We ran r2SCAN+rVV10 on wurtzite AlN with Ca on 16.7% of the cation sites and Hf on 16.7% of the cation sites (stress-free, one quasi-random Al32Ca8Hf8N48 cell, uniform polarization reversal through the layered hexagonal structure) (remark: not checked against measurements) and found that its switching barrier is 161.3 meV per formula unit, its energy of the reversed state relative to the start, with the dopants left in place is -15.8 meV per formula unit and its spontaneous polarization (half the charge switched along c) is 112.2 μC/cm². When w-GaN:Lu with Lu at 8.33% of cation sites ((0001)-oriented film at +1% biaxial strain, single Ga₄₄Lu₄N₄₈ special quasirandom structure, lowest unconstrained polarization-switching path found for 48 formula units) is calculated with r2SCAN+rVV10 (remark: not checked against measurements), the switching barrier is 102.2 meV per formula unit. When w-GaN:Sc with Sc at 16.7% of cation sites ((0001) layer under equibiaxial strain of 0%, one Ga₄₀Sc₈N₄₈ special quasi-random cell, domain-wall-free polarity inversion through the h-BN-like layered structure) is calculated with DFT-PBEsol (remark: not checked against measurements), the switching barrier is 424.9 meV per formula unit and the energy of the reversed state relative to the start, with the dopants left in place is 0.2 meV per formula unit. We ran HSE06 on r2SCAN+rVV10 geometries on Zr-doped polar orthorhombic HfO₂ (Pca2₁) with Zr on 50% of cation sites (zero stress, single Hf₁₆Zr₁₆O₆₄ SQS cell, homogeneous polarization switching with polar and spacer layers interchanged) (remark: not checked against measurements; may be too low, as this method's own top may lie elsewhere; another path to the same state is lower) and found that its switching barrier is 50.3 meV per formula unit. We ran r2SCAN+rVV10 on Hf₀.₅Zr₀.₅O₂:Ca (Pca2₁, 3.12% cation-site substitution, 1.56% of O sites vacant for charge balance) ((111)-oriented film at 0% biaxial strain, single Zr₁₆Hf₁₅CaO₆₃ special quasirandom structure, lowest unconstrained polarization-switching path found for 32 formula units) (remark: not checked against measurements) and found that its switching barrier is 44.3 meV per formula unit. We ran HSE06 on r2SCAN+rVV10 geometries on Si-doped polar orthorhombic ZrO₂ (Pca2₁) with Si on 6.25% of cation sites ((001) film, -1% biaxial strain, Zr₃₀Si₂O₆₄ SQS cell, homogeneous polarization switching with polar and spacer layers interchanged) (remark: not checked against measurements) and found that its switching barrier is 14.7 meV per formula unit. We ran HSE06 on r2SCAN+rVV10 geometries on polar orthorhombic (Pca2_1) ZrO₂, Al on 6.25% of cation sites, Ge on 3.12% of cation sites, compensating O vacancies on 1.56% of O sites (zero stress, single Zr₂₉Al₂GeO₆₃ SQS, lowest-energy unconstrained switching path found, 32 f.u. reversed) (remark: not checked against measurements; the polar phase is strongly distorted; may be too low) and found that its switching barrier is 87.7 meV per formula unit. When polar orthorhombic (Pca21) Hf0.5Zr0.5O2 with La on 6.25% of the cation sites and F on 3.12% of the anion sites (stress-free, one quasi-random Hf15Zr15La2O62F2 cell, uniform polarization reversal through the tetragonal structure) is calculated with r2SCAN+rVV10 (remark: not checked against measurements), the switching barrier is 51.3 meV per formula unit, the energy of the reversed state relative to the start, with the dopants left in place is 13.8 meV per formula unit and the spontaneous polarization (half the charge switched along c) is 48.2 μC/cm². When w-AlN:Sc with Sc at 16.7% of cation sites (zero stress, single Al₄₀Sc₈N₄₈ SQS, lowest-energy unconstrained switching path found, 48 f.u. reversed) is calculated with HSE06 on r2SCAN+rVV10 geometries (remark: not checked against measurements), the switching barrier is 73.7 meV per formula unit. We ran r2SCAN+rVV10 on wurtzite GaN co-doped with Zn (33.3% of cation sites) and Nb (16.7% of cation sites) (stress-free, one Ga₂₄Zn₁₆Nb₈N₄₈ SQS, homogeneous ferroelectric reversal along the path through the layered-hexagonal nonpolar reference) (remark: not checked against measurements) and found that its switching barrier is 211.9 meV per formula unit, its energy of the reversed state relative to the start, with the dopants left in place is -5.8 meV per formula unit and its spontaneous polarization (half the charge switched along c) is 122.3 μC/cm². We ran DFT (LDA) on wurtzite GaN co-doped with Zn (8.33% of cation sites) and Hf (8.33% of cation sites) (zero stress, single Ga₄₀Zn₄Hf₄N₄₈ SQS, lowest-energy unconstrained switching path found, 48 f.u. reversed) (remark: not checked against measurements) and found that its switching barrier is 102.7 meV per formula unit. When polar orthorhombic (Pca21) Hf0.5Zr0.5O2 with Gd on 6.25% of the cation sites and F on 3.12% of the anion sites (stress-free, one quasi-random Hf15Zr15Gd2O62F2 cell, lowest unconstrained path found for polarization reversal in 32 formula units) is calculated with DFT (r2SCAN) (remark: not checked against measurements), the switching barrier is 51.0 meV per formula unit. We ran r2SCAN+rVV10 on wurtzite AlN co-doped with Zn (8.33% of cation sites) and Si (8.33% of cation sites) ((0001)-oriented film at -1% biaxial strain, single Al₄₀Zn₄Si₄N₄₈ special quasirandom structure, lowest unconstrained polarization-switching path found for 48 formula units) (remark: not checked against measurements) and found that its switching barrier is 94.2 meV per formula unit. We ran r2SCAN+rVV10 on ZrO₂:Ba (Pca2₁, 3.12% cation-site substitution, 1.56% of O sites vacant for charge balance) ((111) thin film, in-plane biaxial strain -3%, one Zr₃₁BaO₆₃ quasirandom supercell, homogeneous ferroelectric switching along the Pbcm path in which O²⁻ penetrates the cation planes) (remark: not checked against measurements) and found that its switching barrier is 95.1 meV per formula unit, its energy of the reversed state relative to the start, with the dopants left in place is -9.2 meV per formula unit, its spontaneous polarization (half the charge switched along c) is 59.3 μC/cm² and its spontaneous polarization (normal to the film) is 35.7 μC/cm². We ran DFT-PBEsol on Ti-doped polar orthorhombic HfO₂ (Pca2₁) with Ti on 6.25% of cation sites ((111) film, +2% biaxial strain, Hf₃₀Ti₂O₆₄ SQS cell, homogeneous polarization switching with polar and spacer layers interchanged) (remark: not checked against measurements) and found that its switching barrier is 44.1 meV per formula unit, its energy of the reversed state relative to the start, with the dopants left in place is 0.0 meV per formula unit and its spontaneous polarization (half the charge switched along c) is 46.3 μC/cm². We ran DFT-PBEsol on polar orthorhombic (Pca21) HfO2 with Sc on 6.25% of the cation sites and F on 3.12% of the anion sites (stress-free, one quasi-random Hf30Sc2O62F2 cell, lowest unconstrained path found for polarization reversal in 32 formula units) (remark: not checked against measurements) and found that its switching barrier is 50.7 meV per formula unit. When In,Ta-codoped polar orthorhombic Hf₀.₅Zr₀.₅O₂ (Pca2₁) with 3.12% In and 3.12% Ta on the cation sites (σ = 0, Hf₁₅Zr₁₅InTaO₆₄ SQS (one configuration), homogeneous P reversal through Pbcm, O anions traversing the metal planes) is calculated with r2SCAN+rVV10 (remark: not checked against measurements), the switching barrier is 147.8 meV per formula unit, the energy of the reversed state relative to the start, with the dopants left in place is 0.3 meV per formula unit and the spontaneous polarization (half the charge switched along c) is 67.6 μC/cm². We ran DFT (LDA) on ZrO₂:Y (Pca2₁, 6.25% cation-site substitution, 1.56% of O sites vacant for charge balance) ((001) thin film, in-plane biaxial strain +3%, one Zr₃₀Y₂O₆₃ quasirandom supercell, homogeneous ferroelectric switching along the Pbcm path in which O²⁻ penetrates the cation planes) (remark: not checked against measurements) and found that its switching barrier is 128.9 meV per formula unit, its energy of the reversed state relative to the start, with the dopants left in place is 3.1 meV per formula unit and its spontaneous polarization (half the charge switched along c) is 68.6 μC/cm². When HfO₂:Yb (Pca2₁, 6.25% cation-site substitution, 1.56% of O sites vacant for charge balance) (zero stress, single Hf₃₀Yb₂O₆₃ SQS, lowest-energy unconstrained switching path found, 32 f.u. reversed) is calculated with HSE06 on r2SCAN+rVV10 geometries (remark: not checked against measurements), the switching barrier is 62.6 meV per formula unit. We ran DFT (LDA) on Al,F-codoped polar orthorhombic HfO₂ (Pca2₁) with Al on 3.12% of cation sites and F on 1.56% of anion sites (zero stress, single Hf₃₁AlO₆₃F SQS, lowest-energy unconstrained switching path found, 32 f.u. reversed) (remark: not checked against measurements) and found that its switching barrier is 61.0 meV per formula unit. When polar orthorhombic (Pca2_1) Hf₀.₅Zr₀.₅O₂, La on 3.12% of cation sites, Ga on 3.12% of cation sites, compensating O vacancies on 1.56% of O sites (zero stress, single Hf₁₅Zr₁₅LaGaO₆₃ SQS, lowest-energy unconstrained switching path found, 32 f.u. reversed) is calculated with HSE06 on r2SCAN+rVV10 geometries (remark: not checked against measurements; the saddle is unconfirmed), the switching barrier is 21.6 meV per formula unit. When V,N-codoped polar orthorhombic HfO₂ (Pca2₁) with V on 6.25% of cation sites and N on 3.12% of anion sites (σ = 0, Hf₃₀V₂O₆₂N₂ SQS (one configuration), homogeneous P reversal through P4_2/nmc) is calculated with r2SCAN+rVV10 (remark: not checked against measurements), the switching barrier is 75.6 meV per formula unit, the energy of the reversed state relative to the start, with the dopants left in place is 9.8 meV per formula unit and the spontaneous polarization (half the charge switched along c) is 49.9 μC/cm². When wurtzite GaN with Sc on 8.33% of the cation sites ((0001) film at -3% biaxial strain, one quasi-random Ga44Sc4N48 cell, lowest unconstrained path found for polarization reversal in 48 formula units) is calculated with DFT (LDA) (remark: not checked against measurements), the switching barrier is 123.9 meV per formula unit. We ran DFT-PBEsol on w-Ga₀.₇₅Sc₀.₂₅N:Lu with Lu at 12.5% of cation sites (zero stress, single Ga₃₀Sc₁₂Lu₆N₄₈ SQS, lowest-energy unconstrained switching path found, 48 f.u. reversed) (remark: not checked against measurements) and found that its switching barrier is 67.8 meV per formula unit. When ZrO₂:Mg (Pca2₁, 3.12% cation-site substitution, 1.56% of O sites vacant for charge balance) ((111) film, 0% biaxial strain, Zr₃₁MgO₆₃ SQS cell, homogeneous polarization switching with polar and spacer layers interchanged) is calculated with DFT-PBEsol (remark: not checked against measurements), the switching barrier is 42.0 meV per formula unit, the energy of the reversed state relative to the start, with the dopants left in place is 19.8 meV per formula unit and the spontaneous polarization (half the charge switched along c) is 50.2 μC/cm². When Hf₀.₅Zr₀.₅O₂:Sr (Pca2₁, 3.12% cation-site substitution, 1.56% of O sites vacant for charge balance) (zero stress, single Zr₁₆Hf₁₅SrO₆₃ SQS, lowest-energy unconstrained switching path found, 32 f.u. reversed) is calculated with HSE06 on r2SCAN+rVV10 geometries (remark: not checked against measurements), the switching barrier is 41.9 meV per formula unit. We ran r2SCAN+rVV10 on ZrO₂:Mg (Pca2₁, 3.12% cation-site substitution, 1.56% of O sites vacant for charge balance) (σ = 0, Zr₃₁MgO₆₃ SQS (one configuration), homogeneous P reversal through Pbcm, O anions traversing the metal planes) (remark: not checked against measurements) and found that its switching barrier is 124.9 meV per formula unit, its energy of the reversed state relative to the start, with the dopants left in place is 0.0 meV per formula unit and its spontaneous polarization (half the charge switched along c) is 65.6 μC/cm². We ran r2SCAN+rVV10 on Ce-doped polar orthorhombic Hf₀.₅Zr₀.₅O₂ (Pca2₁) with Ce on 6.25% of cation sites ((111) film, -2% biaxial strain, Hf₁₅Zr₁₅Ce₂O₆₄ SQS cell, homogeneous polarization switching via the tetragonal phase) (remark: not checked against measurements) and found that its switching barrier is 51.1 meV per formula unit, its energy of the reversed state relative to the start, with the dopants left in place is 9.0 meV per formula unit, its spontaneous polarization (half the charge switched along c) is 55.6 μC/cm² and its spontaneous polarization (normal to the film) is 33.2 μC/cm². When w-GaN:Er with Er at 41.7% of cation sites (zero stress, single Ga₂₈Er₂₀N₄₈ SQS, lowest-energy unconstrained switching path found, 48 f.u. reversed) is calculated with r2SCAN+rVV10 (remark: not checked against measurements), the switching barrier is 55.7 meV per formula unit. When wurtzite AlN co-doped with Mg (16.7% of cation sites) and Ta (8.33% of cation sites) ((0001)-oriented film at -3% biaxial strain, single Al₃₆Mg₈Ta₄N₄₈ special quasirandom structure, lowest unconstrained polarization-switching path found for 48 formula units) is calculated with DFT (r2SCAN) (remark: not checked against measurements), the switching barrier is 89.0 meV per formula unit. When Ti-doped polar orthorhombic HfO₂ (Pca2₁) with Ti on 6.25% of cation sites (σ = 0, Hf₃₀Ti₂O₆₄ SQS (one configuration), homogeneous P reversal through Pbcm, O anions traversing the metal planes) is calculated with r2SCAN+rVV10 (remark: not checked against measurements), the switching barrier is 152.5 meV per formula unit, the energy of the reversed state relative to the start, with the dopants left in place is 0.1 meV per formula unit and the spontaneous polarization (half the charge switched along c) is 68.7 μC/cm². When wurtzite AlN co-doped with Mg (4.17% of cation sites) and Ta (2.08% of cation sites) (zero stress, single Al₄₅Mg₂TaN₄₈ SQS, lowest-energy unconstrained switching path found, 48 f.u. reversed) is calculated with DFT (LDA) (remark: not checked against measurements), the switching barrier is 89.2 meV per formula unit.